First-principles data

When Cu4ZrSnSe6 (Cm) is calculated with r²SCAN, the average Se-site bond length (4 nearest neighbors) is 2.477 angstrom.